Calculated properties

We ran DD-PBE0 on HSE06 geometries on Mo on the Si site in 4H-silicon carbide (4H polytype, charge 0, spin 1, on the quasi-cubic site of Si, about C3v symmetry, nucleus: C with 3 Si at 1.86 to 1.87 Å and 1 Mo at 2.02 Å, 2.02 Å from the atom with the most spin, mean of 3 alike) and found that its isotropic HFCC for ¹³C is -11.5 MHz, its ¹³C anisotropic hyperfine parameter b (A∥ = a + 2b) is 0.61 MHz and its ∫(ρ↑ − ρ↓) dV over the atom's Voronoi cell is 0.037 electrons. When Be on C's site next to a vacancy of C in C [Fd-3m] (charge -1, spin 1/2, about Cs symmetry, nucleus: C with 3 C at 1.50 to 1.51 Å, with the most spin) is calculated with DD-PBE0 on HSE06 geometries, the isotropic HFCC for ¹³C is 217 MHz, the ¹³C anisotropic hyperfine parameter b (A∥ = a + 2b) is 56.5 MHz and the ∫(ρ↑ − ρ↓) dV over the atom's Voronoi cell is 0.520 electrons.